* lutetium monosilicide (LuSi) [Cmcm, orthorhombic], Si_Lu-V_Lu pair: r²SCAN (remark: not checked against measurements; its lowest form is 2 × Lu vacancy plus Si interstitial; a lower path may exist) migration volume along c 4.0 Å^3, Vineyard attempt frequency along c 28 THz, magnitude of the imaginary frequency at the saddle point along c 1.5 THz
* opening of the adsorbed cyclo[CCCHCHCH] ring into CHCHCHCC* on Si-terminated CoSi$_2$(111): r²SCAN+rVV10//rev-vdW-DF2 (remark: the same calculation in rev-vdW-DF2 missed its lab check) activation energy from the adsorbed reactant 1.63 eV
* N$_2$H$_4$* → 2 NH$_2$* on Cl-precovered Rh(111) (6.0 Cl/nm²), supercell area of 1.01 nm²: rev-vdW-DF2 (remark: the barrier may be too low, as DFT didn't follow the whole path) length of the breaking N-N bond at the TS 2.72 angstrom, imaginary frequency of the transition state (magnitude, rigid slab) 248 cm⁻¹, net Bader charge of the adsorbate at the transition state -0.26 e, E$_{ZPE}$(TS) − E$_{ZPE}$(IS) -0.21 eV
* copper dialuminide (CuAl$_2$) [I4/mcm, tetragonal], free-standing (100) nanofilm (thickness 0.8 nm), 8 atomic planes thick, aluminum outermost on each side, initially 1.09 Å from the aluminum plane beneath: r²SCAN (remark: not checked against measurements) formation energy per atom relative to the bulk compound at 0 K (chemical potential of excess atoms taken from aluminum metal) 0.272 eV/atom, E$_{excess}$/A$_{nominal}$ at 0 K (surplus atoms vs. metallic Al) 1.21 J m⁻²
* nickel monoaluminide (NiAl) [Pm-3m, cubic], free-standing (111) nanofilm (thickness 0.41 nm), 5 atomic layers thick, Al-terminated top and bottom, current in the [10-1] direction at 300 K: PBEsol on rescaled r²SCAN geometries (remark: not checked against measurements) ballistic conductance per unit width G/W 4.76 G₀/nm, ballistic conductance per unit cross-sectional area 0.892 ×10¹⁵ S/m², specific ballistic conductance (G/A) divided by its bulk value 0.865, conductivity relative to bulk at the same constant relaxation time 0.888
* 1 ML H(fcc)/Ru(0001), N atom (in C11H24N3Zr, which has no bond to the surface; bonded to H, 2 C and Zr) of reacted ZrCp(NMe2)3 (turned into C11H24N3Zr (with H from the slab, with no bond to the surface)), θ = 0.99 nm⁻²: RPBE ΔSCF on r²SCAN+rVV10 geometries (remark: not checked against measurements; other products may be lower; the hole is probably overscreened in this small cell; a charge-transfer final state, so the main line may lie higher) N 1s CLS vs. N bonded to 2 C and Zr in gaseous tris(dimethylamido)cyclopentadienylzirconium(IV), aligned to the vacuum level by adding the adsorbate-free slab's work function 2.67 eV
* gaseous IrF2Cl, name: chlorodifluoroiridium: binary-encounter-Bethe (BEB) theory on Hartree-Fock orbitals with an ωB97M-V threshold (remark: not checked against measurements; Hartree-Fock's electronic state may differ from DFT's) electron-impact total ionization cross section (TICS) at 100 eV 9.15 Å², electron-impact total ionization cross section (TICS) at 200 eV 7.89 Å², electron-impact total ionization cross section (TICS) at 500 eV 4.98 Å², electron-impact total ionization cross section (TICS) at 1000 eV 3.11 Å²
* gaseous CF3C≡CH, name: 3,3,3-trifluoropropyne: B2GP-PLYP-D3(BJ)//ωB97X-D3(BJ) (remark: not checked against measurements; the ion is at best metastable) negative-ion vertical detachment energy 1.21 eV
* O-deficient, La-doped monoclinic Hf$_{0.5}$Zr$_{0.5}$O$_2$ (P21/c), 12.5% of cation sites holding La and 3.12% of O sites empty for charge neutrality, in-plane lattice fixed to the polar phase's (111) plane at +2% biaxial strain, most stable orientation of this phase, one Hf$_{14}$Zr$_{14}$La$_4$O$_{62}$ special quasirandom structure: r²SCAN+rVV10 (remark: not checked against measurements) direction-averaged clamped-strain static permittivity 21.2, clamped static out-of-plane κ for a long axis about 55° and a 2-fold axis about 55° to the film normal, the normal lying in the obtuse angle 21.3, average ion-clamped dielectric constant ε$_∞$ 4.76, ε$_{min}$^S (static, smallest principal value) 18.9, intermediate principal component of the static permittivity tensor (clamped) 21.5, highest principal component of the static clamped-strain permittivity 23.0
* pair of neutral Mg and Se atoms in vacuum, lowest state found, E(AB) − E(A) − E(B): scalar-relativistic LDA (remark: not checked against measurements) interaction energy ΔE$_{int}$ at 0.5 Å 824.7 eV, interaction energy ΔE$_{int}$ at 0.6 Å 480.4 eV, interaction energy ΔE$_{int}$ at 0.7 Å 279.1 eV, interaction energy ΔE$_{int}$ at 0.8 Å 165.6 eV, interaction energy ΔE$_{int}$ at 0.9 Å 102.4 eV, interaction energy ΔE$_{int}$ at 1 Å 65.91 eV
* amorphous In-Ga-Zn-O (In:Ga:Zn = 1:3:6), O atom (neighbours Ga at 1.82 Å (which has 4 O), Zn at 1.95 Å (4 O), Zn at 1.99 Å (4 O); 2.77 Å from the defect) at an O vacancy (charge +2; the missing O was bonded to 1 In, 2 Ga and 1 Zn; nearest metals Zn at 2.3 Å, In at 2.6 Å, Ga at 2.8 Å, Ga at 2.9 Å and Ga at 3.1 Å), broadening width 1 eV, energies corrected to reproduce the experimental peak in ZnO: LAK with a full core hole on r²SCAN geometries (remark: such values missed their lab check; a learned potential made the glass) oxygen K-edge XAS onset (0.25 Mb cross-section threshold) 531.79 eV, centroid energy of the O K-edge absorption spectrum between 528 and 548 eV 538.28 eV, position of the 1st of 2 absorption peaks at the O K edge 534.4 eV, absorption peak position E$_{peak}$ at the O K edge (peak 2 of 2) 543.3 eV
* Al$_{0.67}$Sc$_{0.33}$N (wurtzite), Ca content 2.08% and Hf content 2.08% of cation sites, no applied stress, one quasirandom Al$_{30}$Sc$_{16}$HfCaN$_{48}$ supercell, single-domain homogeneous reversal by way of the h-BN-type structure: LDA (remark: the same calculation in r2SCAN+rVV10 missed its lab check; real films switch at far lower fields) intrinsic switching field from the maximum slope of the energy path, forward 7.3 MV/cm, ideal coercive field from the steepest point of the switching energy profile, backward 6.8 MV/cm
* diamond cubic silicon, substitutional antimony atom paired with interstitial fluorine ($\mathrm{Sb_{Si}}$–$\mathrm{F_{i}}$), energetically preferred configuration in each charge state: DD-r²SCAN (remark: the pair may not be bound) relaxation volume for q = +2, E$_F$ at the VBM 25.5 Å^3, Ω$_{rel}$ for q = +2 with E$_F$ at the conduction-band minimum 20.0 Å^3, lowest (most negative or least positive) strain derivative of the formation energy among defect orientations, (001) biaxial tension, charge state +2, Fermi level at the valence band maximum -202 meV/%, max. slope of formation energy vs. (001) biaxial tensile strain across orientational variants of the defect, q = +2, E$_F$ = VBM -194 meV/%, strain derivative of the defect formation energy for uniaxial stress along [110] (tensile strain positive), charge state +2, E$_F$ at the VBM, minimum over defect orientations -139 meV/%, maximum strain derivative of the defect formation energy over orientations, uniaxial tension along [110], charge state +2, Fermi level at the VBM -48 meV/%
* β-Si$_3$N$_4$(0001) with mixed NH$_2$ (6.0 per nm²) and NH (6.0 per nm²) termination, reaction N-SiCl3* + N2H4 → N-SiCl2(NHNH2)* + HCl (co-reactant's ligand exchange; following N-H* + SiCl4 → N-SiCl3* + HCl; the grafted Si is bonded to one NH of the surface), 1.50 nm² supercell: transition-state theory on RPBE//r²SCAN+rVV10 (remark: r2SCAN+rVV10 missed its lab check on barriers; the products lie above the transition state) log10(rate/s⁻¹) per free site from the gas at 1 Torr, 100 °C -10.4, log10(rate/s⁻¹) per free site from the gas at 1 Torr, 200 °C -8.1, log10(rate/s⁻¹) per free site from the gas at 1 Torr, 300 °C -6.5, log10(rate/s⁻¹) per free site from the gas at 1 Torr, 400 °C -5.4
* amorphous InGaZnO4 of low density (5.24 g/cm³), O atom (bonded to 2 Ga and 1 Zn; 3.11 Å from the defect) at an O vacancy holding one H (charge +1; as H on metal; the missing O was bonded to 2 In, 1 Ga and 1 Zn; nearest metals Ga at 1.8 Å, Zn at 2.0 Å, In at 2.5 Å, In at 3.1 Å and In at 3.7 Å): LAK on r²SCAN geometries (remark: such values missed their lab check; a learned potential made the glass) ¹⁷O quadrupolar coupling constant C_Q 4.30 MHz
* SiCl$_3$ on Si-terminated tetragonal MoSi$_2$(112) in the presence of preadsorbed oxygen (12.1 × 10¹⁴ atoms/cm²), supercell area of 1.24 nm²: optB88-vdW//rev-vdW-DF2 (remark: the same calculation in rev-vdW-DF2 missed its lab check on clean surfaces; the surface itself rearranges; the layer rearranges into a lower form than its reference; may include a further rebuilding of the surface) formation energy referenced to gas-phase HCl, SiH$_4$ and H$_2$ -3.21 eV